Computed values

## CHf8N (space group Fm-3m)
TPSS results
remark: doubtful: it includes the strain energy of another functional's geometry
energy of formation: -0.5 eV per atom